First-principles data

We ran HSE06 on interstitial H in theta-Al2O3 [C2/m] (charge 0, spin 1/2, about Cs symmetry, nucleus: Al with 6 O at 1.85 to 2.01 Å, 4.01 Å from the atom with the most spin, mean of 2 alike) (remark: this charge is never the stable one) and found that its ²⁷Al quadrupolar coupling constant is 3.05 MHz, its ηQ is 0.73, its Voronoi spin population of the atom is 0.005 electrons, its local s-channel spin population (PAW-sphere projection) is 0.002 electrons, its l = 1 component of the spin population in the atom's PAW sphere is 0.002 electrons and its d contribution to the site's PAW-sphere spin magnetisation is 0.001 electrons. When an isolated pair of neutral Ar and Cr atoms (lowest electronic state found, relative to the separate atoms) is calculated with scalar-relativistic r2SCAN (remark: not checked against measurements), the two-body interaction energy at 1.1 Å separation is 51.63 eV, the two-body interaction energy at 1.2 Å separation is 35.14 eV, the two-body interaction energy at 1.3 Å separation is 24.10 eV, the two-body interaction energy at 1.4 Å separation is 16.54 eV, the two-body interaction energy at 1.5 Å separation is 11.37 eV and the two-body interaction energy at 1.6 Å separation is 7.871 eV. When the aqueous oxidation of the Si-B bond of SiH2(OH)-BH3⁻ (a cluster model of boron-doped silicon) by HO2⁻ (3 further explicit waters, etchant at 1 mol/L, one-step oxidation) is calculated with LC-ωPBE-D3(BJ)/SMD//B3LYP-D4 (remark: this method missed its lab check; continuum solvation is poor at so high a charge), the G_rel of the reactant complex (RC) at 25 °C, with the infinitely separated reactants set to zero is 20.7 kJ/mol, the Gibbs energy of the transition state relative to the separated reactants (Si-O forms, B-O forms, Si-B breaks, O-O breaks and H transfer, 25 °C) is 110.7 kJ/mol and the G(product complex) − G(separated reactants) at 25 °C is -460.3 kJ/mol. We ran PBE0-D3(BJ) on r2SCAN+rVV10 geometries on one Ar atom in amorphous sp²-BN (at one cell's lowest site, centred 2.79 Å from the nearest atom of the undisturbed glass, closest contact Ar to N 2.97 Å) (remark: not checked against measurements; the glass is a bond-switching model) and found that its E_sol (vs. free gas, < 0 if bound) is 0.15 eV. When an O atom (bonded to 1 In, 2 Ga and 1 Zn; 2.98 Å from the defect) at interstitial H (charge -1; as H on metal; nearest metals Ga at 1.8 Å, In at 2.0 Å, Ga at 2.9 Å, In at 2.9 Å and In at 3.0 Å) in amorphous InGaZnO4 is calculated with r2SCAN (remark: not checked against measurements; a learned potential made the glass; usually not the lowest form at this charge; without the cell's charged background, about 0.2 eV higher per unit of positive charge; with the core hole its sign may differ), the initial-state O 1s core-level shift (CLS) from the mean O binding energy in the defect-free film is 0.43 eV and the initial-state chemical shift of the O 1s XPS binding energy from the same atom's defect-free value is 0.10 eV. When amorphous Ru37Ta37N26 with one Ta atom replaced by Mg (mean over sites) is calculated with RPBE on r2SCAN geometries (remark: not checked against measurements; a learned potential made the glass; only 2 sites gave a value), the substitution energy with bulk Mg and bulk Ta as reference states is 0.96 eV. When the beryllium–ruthenium neutral-atom pair in isolation (lowest electronic state found, relative to the separate atoms) is calculated with scalar-relativistic Hartree-Fock (remark: not checked against measurements), the two-body interaction energy at 0.4 Å separation is 729.4 eV, the two-body interaction energy at 0.45 Å separation is 524.7 eV, the two-body interaction energy at 0.5 Å separation is 386.8 eV, the two-body interaction energy at 0.6 Å separation is 223.1 eV, the two-body interaction energy at 0.7 Å separation is 134.3 eV and the two-body interaction energy at 0.8 Å separation is 81.69 eV. When a vacancy of Ga next to a vacancy of P in zinc-blende GaP [F-43m] (charge +2, spin 1, about Cs symmetry, nucleus: Ga with 4 P at 2.35 to 2.37 Å, 2.35 Å from the atom with the most spin) is calculated with PBEsol on HSE06 geometries, the Voronoi spin population of the atom is 0.010 electrons. When the loss of Cl⁻ from MoFCl2 on gas-phase electron attachment to leave neutral MoFCl is calculated with ωB97M-V//ωB97X-D3(BJ) (remark: not checked against measurements), the thermochemical threshold Eth(0 K) is 0.47 eV. When Sr/Sn co-substituted wurtzite AlN with cation-site fractions of 8.33% Sr and 8.33% Sn (stress-free, one quasi-random Al40Sr4Sn4N48 cell, single domain) is calculated with HSE06 (remark: not checked against measurements), the elastic stiffness C11 is 325 GPa, the elastic stiffness C12 is 127 GPa, the elastic stiffness C13 is 107 GPa, the elastic stiffness C33 is 314 GPa and the elastic stiffness C44 is 96 GPa. We ran r2SCAN+rVV10 on the reaction Si-CH3 + H2 → Si-H + CH4 of one molecule with one Si-CH3 bond in porous methylated silica glass (SiCOH) containing two CH3 groups per three Si (modeled by Si27C18O45H54) (at one 1.83 Å bond picked for a low product, with the attacked Si bonded to 3 O and 1 C, and the leaving C to 3 H and 1 Si at angles of 110°, 110° and 111° to the bond) (remark: barely checked against measurements; the glass is a bond-switching model; other bonds change too; probably about 0.2 eV too low, to judge by coupled cluster on molecules) and found that its saddle-point energy (isolated molecule + pristine glass taken as zero) is 2.96 eV and its activation energy relative to the molecule's lowest-energy state next to the bond is 2.68 eV. We ran RPBE-D3//r2SCAN+rVV10 on benzotriazole adsorbed on bare Cu2O(111) (coverage 0.81 per nm², intact) and found that its E_ads (negative for stable adsorption) is -1.80 eV. We ran transition-state theory on rev-vdW-DF2//r2SCAN+rVV10 on the reaction MoOF4 → MoOF4* (between the inhibitors) at a full inhibitor layer of butanethiol (bound by BuSH → C4H9S* + ½ H2; 5.9 per nm²), less one molecule per cell, on clean Mo(110) (1.54 nm² cell, gas at 10 Pa) (remark: not checked against measurements; from a constrained structure, not a true saddle; other bonds change too; the adsorbed precursor is ionized, so this holds only at about one per cell; the inhibitors move aside, over an unknown barrier; the top may be a constrained point on the way into the layer; with estimated vibrations) and found that its log₁₀ of the net reaction rate per surface site (s⁻¹) at 250 °C, side reactions ignored is 4.2, its log₁₀ of the net reaction rate per surface site (s⁻¹) at 400 °C, side reactions ignored is 4.2 and its log₁₀ of the net reaction rate per surface site (s⁻¹) at 550 °C, side reactions ignored is 3.3. When *Al(CH3)ClI → *Al(CH3)I + *Cl on theta-CuAl2(001) (Al-terminated) is calculated with RPBE//rev-vdW-DF2, the intrinsic activation energy of the surface step, from the adsorbed reactant is 0.34 eV and the transition-state energy referenced to the vapour-phase reactant is -0.71 eV. When amorphous indium zinc oxide (In:Zn = 1:1 in atomic ratio) with interstitial oxygen (at a site where it rests at charge 0 as a peroxide ion, with O bonded to Zn at 2.12 Å, In at 2.19 Å, and O bonded to In at 2.25 Å, In at 2.34 Å, In at 2.55 Å, Fermi level at the conduction band minimum, against ½O2) is calculated with DD-PBE0 (remark: a learned potential made the glass; not checked against measurements, and a related check on crystals missed; one site in one model), the charged-state formation energy (q = 0) is 0.66 eV. We ran LAK on r2SCAN geometries on an O atom (bonded to 1 In, 2 Ga and 1 Zn; 3.95 Å from the defect) at interstitial H (charge -1; as H on metal; nearest metals Ga at 1.6 Å, In at 2.1 Å, Ga at 2.9 Å, Ga at 3.3 Å and Ga at 3.7 Å) in amorphous mixed oxide of indium, gallium and zinc in the atomic proportions 2:1:1 (remark: such values missed their lab check; a learned potential made the glass; usually not the lowest form at this charge; includes a lasting rearrangement of the glass) and found that its ¹⁷O quadrupolar coupling constant C_Q is 2.78 MHz.